Simulation summary

## spinel Y2CdS4 in Fd-3m, (111) surface, ending in half a plane of Y over Cd, from the bulk band edges
r2SCAN+rVV10 results
valence band maximum below the vacuum level: 5.0 eV

## TiMnO4 in #14, (10-1) face, terminated by 2 O over MnTi, from the bulk band edges
HSE06 results
valence band maximum below the vacuum level: 8.6 eV

## Sc2CdSe4 in #227, (110) face, terminated by half a plane of Sc over Se, from the bulk band edges
r2SCAN+rVV10 results
valence band maximum below the vacuum level: 5.2 eV

## scheelite-type yttrium vanadate in #88, (112) face, terminated by O over O, from the bulk band edges
r2SCAN results
valence band maximum below the vacuum level: 7.6 eV

## Cd2HgTe2Se in #36, (100) face, terminated by Te over Cd, from the bulk band edges
r2SCAN+rVV10 results
valence band maximum below the vacuum level: 5.4 eV

## rosiaite-type strontium metaantimonate, (0001) face, terminated by half a plane of Sr over 3 O, from the bulk band edges
r2SCAN results
valence band maximum below the vacuum level: 5.2 eV

## Gd(NO3)(OH)2 in P21, (10-1) surface, ending in 2 O over H, from the bulk band edges
r2SCAN+rVV10 results
valence band maximum below the vacuum level: 7.2 eV

## CaNb2O(P4O13)(P2O7) in C2/m, (11-1) surface, ending in half a plane of O over Ca, from the bulk band edges
HSE06 results
valence band maximum below the vacuum level: 9.9 eV

## MnSn(BO3)2 in R-3, (0001) surface, ending in half a plane of Mn over BO3, from the bulk band edges
HSE06 results
valence band maximum below the vacuum level: 5.6 eV

## BeSiAsP in Cc, (010) surface, ending in BeP over SiAs, from the bulk band edges
HSE06 results
valence band maximum below the vacuum level: 5.8 eV

## V2CrKO7 in #13, (210) face, terminated by O over O and O, from the bulk band edges
HSE06 results
valence band maximum below the vacuum level: 7.9 eV

## weberite-type TaLa3O7, (001) face, terminated by 2 O over LaTa, from the bulk band edges
HSE06 results
valence band maximum below the vacuum level: 6.7 eV

## AgInP2O7 (silver indium pyrophosphate) in #14, (001) face, terminated by half a plane of In over Ag, O, 2 O, 2 O, O, O, P, P, P, P, O, O, 2 O, 2 O, O, Ag, 2 In and Ag, from the bulk band edges
HSE06 results
valence band maximum below the vacuum level: 8.7 eV

## RhVO4 (rhodium orthovanadate) in #63, (110) face, terminated by V over O, from the bulk band edges
r2SCAN results
valence band maximum below the vacuum level: 7.7 eV

## Pb4Zr3TiO12 (PZT 75/25) in #107, (100) face, terminated by half a plane of Pb4O4 over Zr3TiO8, from the bulk band edges
r2SCAN results
valence band maximum below the vacuum level: 5.6 eV

## beta-Cu4BaS3, (010) face, terminated by Ba over 2 S, from the bulk band edges
r2SCAN results
valence band maximum below the vacuum level: 2.6 eV